{"formula": "IrTe2 on GaN(10-10)", "xc": "r²SCAN with HSE06 band edges", "remark": "this method failed its lab check", "barrier height Φ_Bn [eV]": 1.50, "barrier height Φ_Bp [eV]": 1.65}
{"formula": "amorphous Al₀.₈Si₀.₂O₁.₃₇N₀.₁₅/GaN", "xc": "r²SCAN with hybrid band edges", "remark": "a learned potential made the glass; this method failed a lab check: barrier for electrons", "conduction-band offset ΔE_c (barrier for electrons) [eV]": 2.946}